Computed values

We ran binary-encounter-Bethe (BEB) theory on Hartree-Fock orbitals with an ωB97M-V threshold on gaseous AlHI2 (name: hydridodiiodoaluminium) (remark: this method missed its lab check) and found that its maximum total electron-impact ionization cross section is 13.7 Å².